First-principles data

r2SCAN+rVV10 run on Na3GdCl6 (space group P21/c) (remark: the crystal is unstable) finished: energy change on hydrolysis to give HCl = -0.17 eV per H₂O